Computed values

[B2GP-PLYP-D3(BJ)//ωB97X-D3(BJ)] gas-phase ion-pair formation e⁻ + GeMe2(SiH3) → GeMe(SiH3)⁺ + CH3⁻ + e⁻ (remark: not checked against measurements): thermochemical threshold energy at 0 K = 9.92 eV